Computed values

Within GFN1-xTB (tight binding), Sn3Si4Ge7 (R3m) (R3m order with 14% unlike pairs) is found to have an energy relative to the R3m order with 29% unlike pairs of 9.800 meV/atom.
SnPb<sub>3</sub>MgTe<sub>5</sub> (R3m, No. 160) (ordering with R3m symmetry, 21% of pairs unlike) was studied in GAM (remark: doubtful: it includes the strain energy of another functional's geometry), where its energy relative to the R3m order with 29% unlike pairs equals 1.768 meV/atom.